DFT (r2SCAN) predicts that Co4RhIr in F-43m, #216 has a mean Bader charge (Co) of 0.22 e, a mean Bader charge (Rh) of -0.24 e and a mean Bader charge (Ir) of -0.62 e.
r²SCAN+rVV10 predicts that C17H13ClN2O in P-1 has a mean Bader charge (C) of 0.07 e, a mean Bader charge (H) of 0.14 e, a mean Bader charge (O) of -0.81 e, a mean Bader charge (N) of -0.99 e and a mean Bader charge (Cl) of -0.26 e.
DFT (r2SCAN) predicts that Pt8InAl2 in C2/m has a mean Bader charge (Pt) of -0.69 e, a mean Bader charge (In) of 1.06 e and a mean Bader charge (Al) of 2.24 e.
DFT (r2SCAN) gives Ce7Ni3 in P6_3mc, #186 a mean Bader charge (Ce) of 0.63 e and a mean Bader charge (Ni) of -1.46 e.
DFT (r2SCAN) gives La2NpTaN6 in P2_1/c, #14 a mean Bader charge (La) of 1.98 e, a mean Bader charge (Np) of 2.42 e, a mean Bader charge (Ta) of 2.63 e and a mean Bader charge (N) of -1.50 e.
DFT (r2SCAN) gives Pt3CuZn in C2/c a mean Bader charge (Pt) of -0.37 e, a mean Bader charge (Cu) of 0.39 e and a mean Bader charge (Zn) of 0.71 e.
DFT (r2SCAN) gives LiBeF3 in C2/c, #15 a mean Bader charge (Li) of 0.92 e, a mean Bader charge (Be) of 1.79 e and a mean Bader charge (F) of -0.90 e.
DFT (r2SCAN) gives TiV14Mo in Cmmm, #65 a mean Bader charge (Ti) of 0.87 e, a mean Bader charge (V) of 0.03 e and a mean Bader charge (Mo) of -1.28 e.
DFT (r2SCAN) predicts that BaMg2Au2Sn2 in R-3m, #166 has a mean Bader charge (Ba) of 1.27 e, a mean Bader charge (Mg) of 1.57 e, a mean Bader charge (Au) of -1.51 e and a mean Bader charge (Sn) of -0.69 e.
DFT (r2SCAN) predicts that BaFe3Ge2 in P63/mmc has a mean Bader charge (Ba) of 1.14 e, a mean Bader charge (Fe) of 0.12 e and a mean Bader charge (Ge) of -0.75 e.
DFT (r2SCAN) gives Li2InRhO4 in P2/m, #10 a mean Bader charge (Li) of 0.91 e, a mean Bader charge (In) of 1.89 e, a mean Bader charge (Rh) of 1.26 e and a mean Bader charge (O) of -1.24 e.
DFT (r2SCAN) predicts that La3MgNi3 in Cmcm, #63 has a mean Bader charge (La) of 1.05 e, a mean Bader charge (Mg) of 1.19 e and a mean Bader charge (Ni) of -1.44 e.
DFT (r2SCAN) predicts that Rh2Ti4S9 in P-3c1, #165 has a mean Bader charge (Rh) of 0.57 e, a mean Bader charge (Ti) of 1.75 e and a mean Bader charge (S) of -0.90 e.
r²SCAN+rVV10 predicts that Li2SrSnBr6 in C2/c, #15 has a mean Bader charge (Li) of 0.90 e, a mean Bader charge (Sr) of 1.59 e, a mean Bader charge (Sn) of 1.21 e and a mean Bader charge (Br) of -0.77 e.
DFT (r2SCAN) gives Ni12As5 in I4/m, #87 a mean Bader charge (Ni) of 0.11 e and a mean Bader charge (As) of -0.26 e.
DFT (r2SCAN) gives YPdGa2 in Cmcm a mean Bader charge (Y) of 1.68 e, a mean Bader charge (Pd) of -1.17 e and a mean Bader charge (Ga) of -0.26 e.
r²SCAN+rVV10 predicts that LaBiS in I4/mmm, #139 has a mean Bader charge (La) of 1.78 e, a mean Bader charge (Bi) of -0.44 e and a mean Bader charge (S) of -1.34 e.
DFT (r2SCAN) predicts that CuAlTeS in Cc, #9 has a mean Bader charge (Cu) of 0.39 e, a mean Bader charge (Al) of 2.17 e, a mean Bader charge (Te) of -1.13 e and a mean Bader charge (S) of -1.43 e.
DFT (r2SCAN) gives CeCuNTe in P4/nmm a mean Bader charge (Ce) of 1.96 e, a mean Bader charge (Cu) of 0.23 e, a mean Bader charge (N) of -1.45 e and a mean Bader charge (Te) of -0.75 e.
r²SCAN+U gives pyrochlore Y2V2O7 a mean Bader charge (Y) of 2.26 e, a mean Bader charge (V) of 2.26 e and a mean Bader charge (O) of -1.29 e.
DFT (r2SCAN) predicts that V3CrIr6 in P2_1/m, #11 has a mean Bader charge (V) of 1.26 e, a mean Bader charge (Cr) of 0.93 e and a mean Bader charge (Ir) of -0.78 e.
r²SCAN+rVV10 predicts that Ta2RhS6 in C2/m has a mean Bader charge (Rh) of 0.32 e, a mean Bader charge (Ta) of 2.07 e and a mean Bader charge (S) of -0.74 e.
DFT (r2SCAN) gives MgCo3Ga2 in P4/mmm a mean Bader charge (Mg) of 1.57 e, a mean Bader charge (Co) of -0.66 e and a mean Bader charge (Ga) of 0.21 e.
DFT (r2SCAN) predicts that Ag6SF5 in C2/m has a mean Bader charge (Ag) of 0.72 e, a mean Bader charge (S) of -0.57 e and a mean Bader charge (F) of -0.75 e.